formula, system, functional, remark, result
"B2H6 adsorbed on Si(111), with one Cl on each top Si atom", "coverage 0.87 per nm², intact", r2SCAN+rVV10, -, net Bader charge on the adsorbate 0.00 e; vacuum level shift on adsorption 0.01 eV
MoF5 adsorbed on Si-terminated tetragonal MoSi2(112) precovered with 14.5 F per nm², 1.24 nm² cell, rev-vdW-DF2, the surface itself rearranges; the layer rearranges into a lower form than its reference; an adsorbed state may be short-lived; it may split as it lands; the layer has a lower arrangement that the search missed; may include a further rebuilding of the surface, net Bader charge on the adsorbate -0.35 e; work function change on adsorption -0.25 eV; highest harmonic wavenumber of the adsorbate 708 cm-1
Al(C2H5)(hfac) adsorbed on Al/Cu-terminated θ-CuAl2(101), hfac: hexafluoroacetylacetonate, rev-vdW-DF2, -, net Bader charge on the adsorbate -1.14 e; work function change on adsorption (one adsorbate per 1.88 nm²) 0.14 eV; highest harmonic wavenumber of the adsorbate 3100 cm-1
CH3C(O)2CHC(CH3)O adsorbate on Pt(111), -, rev-vdW-DF2, -, net Bader charge on the adsorbate -0.75 e; work function change on adsorption (one adsorbate per 1.29 nm²) -0.85 eV; highest harmonic wavenumber of the adsorbate 3064 cm-1
OH adsorbed on bare α-Al2O3(1-102), "coverage 0.82 per nm², intact", r2SCAN+rVV10, "the gap nearly closes, so it's sensitive to the cell and method", net Bader charge on the adsorbate -0.54 e; vacuum level shift on adsorption 0.36 eV; magnitude of the adsorbate's Hirshfeld spin moment 0.37 μB
"N2 adsorbed on aminated monoclinic HfO2(001), with 3.8 bridging NH2 and 3.8 bridging OH per nm²", "coverage 0.95 per nm², intact", r2SCAN+rVV10, "the surface is metastable, as it has a lower form", net Bader charge on the adsorbate -0.02 e; vacuum level shift on adsorption -0.10 eV
"CH3CH(CH3)OH adsorbed on Ru(0001) precovered with 2,4-dimethylpentadienyl at 1.3 per nm²", "1.59 nm² cell, dmpd: 2,4-dimethylpentadienyl", rev-vdW-DF2, -, net Bader charge on the adsorbate -0.04 e; work function change on adsorption -0.28 eV; highest harmonic wavenumber of the adsorbate 3324 cm-1
CH3 adsorbed on Al/Co-terminated CoAl(110) precovered with 7.7 CH3 per nm², 0.91 nm² cell, rev-vdW-DF2, the program warned about an electronic state, net Bader charge on the adsorbate -0.52 e; work function change on adsorption 0.02 eV; highest harmonic wavenumber of the adsorbate 2962 cm-1
octafluorocyclobutane adsorbed on bare InP(110), "coverage 0.68 per nm², intact", r2SCAN+rVV10, -, net Bader charge on the adsorbate -0.08 e; vacuum level shift on adsorption -0.16 eV
SiHCl3 adsorbed on bare Cu(100), "coverage 0.99 per nm², intact", r2SCAN+rVV10, "at best metastable, as a reacted form is lower in r2SCAN+rVV10", net Bader charge on the adsorbate -0.06 e; work function change on adsorption -0.34 eV
CH3CH2CH on the Si-terminated (110) surface of Mo5Si3, -, rev-vdW-DF2, -, net Bader charge on the adsorbate -1.17 e; work function change on adsorption (one adsorbate per 1.01 nm²) -0.43 eV; highest harmonic wavenumber of the adsorbate 3007 cm-1
"COOH* on PF3-precovered Ir(111), 2.9 PF3 nm⁻²", 1.03 nm² cell, rev-vdW-DF2, -, net Bader charge on the adsorbate -0.24 e; work function change on adsorption -0.04 eV; highest harmonic wavenumber of the adsorbate 3565 cm-1
"N2O* on CH2CHCH2-precovered Mo(110), 2.7 CH2CHCH2 nm⁻²", 1.12 nm² cell, rev-vdW-DF2, an adsorbed state may be short-lived; it may split as it lands, net Bader charge on the adsorbate -1.74 e; work function change on adsorption 0.25 eV; highest harmonic wavenumber of the adsorbate 1084 cm-1
ScBr3 adsorbed on Al/Sc-terminated Al3Sc(111) precovered with 5.2 C2H5 per nm², 1.16 nm² cell, rev-vdW-DF2, -, net Bader charge on the adsorbate -0.08 e; work function change on adsorption 1.58 eV; highest harmonic wavenumber of the adsorbate 332 cm-1
Zr(NMe2)4 adsorbed on bare Pd(111), "coverage 0.95 per nm², intact", r2SCAN+rVV10, -, net Bader charge on the adsorbate 0.46 e; work function change on adsorption -1.60 eV
atomic Ru adsorbed on Ru/Si-terminated CsCl-type RuSi(110) precovered with 14.4 Si per nm², 0.97 nm² cell, rev-vdW-DF2, -, net Bader charge on the adsorbate -0.85 e; work function change on adsorption 0.13 eV; highest harmonic wavenumber of the adsorbate 238 cm-1
CH3CH(CH3)NC(CH2)NC(CH3)CH3 adsorbed on Al/Cu-terminated η2-CuAl(001) (axes b < c < a), -, rev-vdW-DF2, -, net Bader charge on the adsorbate -2.00 e; work function change on adsorption (one adsorbate per 1.48 nm²) -0.20 eV; highest harmonic wavenumber of the adsorbate 3075 cm-1
"CH2OH* on CH2CHCH2-precovered Rh(211), 2.8 CH2CHCH2 nm⁻²", 1.07 nm² cell, rev-vdW-DF2, -, net Bader charge on the adsorbate -0.12 e; work function change on adsorption -0.05 eV; highest harmonic wavenumber of the adsorbate 3265 cm-1
acetylacetone (enol) adsorbed on α-cristobalite SiO2(101) with 4.9 Si-H per nm², "coverage 0.61 per nm², intact", r2SCAN+rVV10, "at best metastable, as a reacted form is lower in r2SCAN+rVV10", net Bader charge on the adsorbate 0.00 e; vacuum level shift on adsorption -0.29 eV
SiH3SiHSiH3 on the Si-terminated (111) surface of NiSi2 precovered with 8.7 Cl/nm², 1.15 nm² cell, rev-vdW-DF2, the surface itself rearranges, net Bader charge on the adsorbate 0.20 e; work function change on adsorption -0.15 eV; highest harmonic wavenumber of the adsorbate 2183 cm-1
C2H4 on the bare (0001) facet of hexagonal La2O3, "coverage 0.83 per nm², intact", r2SCAN+rVV10, -, net Bader charge on the adsorbate 0.00 e; vacuum level shift on adsorption -0.11 eV
Si(OEt)4 adsorbed on bare GaAs(110), "coverage 0.74 per nm², intact", r2SCAN+rVV10, -, net Bader charge on the adsorbate -0.04 e; vacuum level shift on adsorption -1.34 eV
"adsorbed HCOOH on hydroxylated bixbyite-type In2O3(111), 3.4 bridging OH/nm²", "coverage 0.56 per nm², intact", r2SCAN+rVV10, "at best metastable, as a reacted form is lower in r2SCAN+rVV10", net Bader charge on the adsorbate -0.14 e; vacuum level shift on adsorption 0.27 eV
"SiMe3Cl adsorbed on bare WC(0001), ending in W", "coverage 1.14 per nm², intact", r2SCAN+rVV10, "at best metastable, as a reacted form is lower in r2SCAN+rVV10", net Bader charge on the adsorbate -0.06 e; work function change on adsorption -1.37 eV
"HNMe2 adsorbed on bare tetragonal SrTiO3(001), SrO-ended", "coverage 0.83 per nm², intact", r2SCAN+rVV10, the real surface's reconstruction is left out, net Bader charge on the adsorbate -0.05 e; vacuum level shift on adsorption 0.01 eV
Ir(cyclo[CCHCHCHCH]) adsorbed on Al/Ir-terminated IrAl(110) precovered with 4.9 AlCl per nm², 1.02 nm² cell, rev-vdW-DF2, "the layer rearranges into a higher form than its reference, and a lower one may exist; an adsorbed state may be short-lived", net Bader charge on the adsorbate -1.88 e; work function change on adsorption -0.61 eV; highest harmonic wavenumber of the adsorbate 3233 cm-1
adsorbed O atom on δ-phase Ni2Si(100) (setting b < a < c) with Ni termination and a precoverage of 15.3 Si per nm², 1.05 nm² cell, rev-vdW-DF2, -, net Bader charge on the adsorbate -1.62 e; work function change on adsorption 0.05 eV; highest harmonic wavenumber of the adsorbate 621 cm-1
AlMe2(OiPr) adsorbed on bare β-Ga2O3(010), "coverage 0.73 per nm², intact", r2SCAN+rVV10, "the surface is metastable, as it has a lower form; at best metastable, as a reacted form is lower in r2SCAN+rVV10", net Bader charge on the adsorbate 0.45 e; vacuum level shift on adsorption -0.71 eV
BCl3 on GaN(0001) whose topmost Ga atoms carry H at 75% occupancy, "coverage 0.95 per nm², intact", r2SCAN+rVV10, the slab has an unscreened polarization field; a bond of the surface opens, net Bader charge on the adsorbate 0.03 e; vacuum level shift on adsorption -0.09 eV
SiH3CH3 adsorbed on a NiSi(111) surface terminated by nickel and silicon and already carrying 1.9 cyclopentadienyl ligands per square nanometer, 1.54 nm² cell, rev-vdW-DF2, an adsorbed state may be short-lived, net Bader charge on the adsorbate -0.03 e; work function change on adsorption 0.16 eV; highest harmonic wavenumber of the adsorbate 3020 cm-1
MoO2Br2 adsorbed on Si-terminated Mo3Si(110) precovered with 20.7 Si per nm², 1.35 nm² cell, rev-vdW-DF2, the surface itself rearranges; the layer rearranges into a lower form than its reference; an adsorbed state may be short-lived; the layer is metastable, net Bader charge on the adsorbate -2.22 e; highest harmonic wavenumber of the adsorbate 680 cm-1
SiH3SiH2 adsorbed on Co/Si-terminated CoSi(100) precovered with 13.7 Si per nm², 1.17 nm² cell, rev-vdW-DF2, -, net Bader charge on the adsorbate 0.06 e; work function change on adsorption -0.02 eV; highest harmonic wavenumber of the adsorbate 2152 cm-1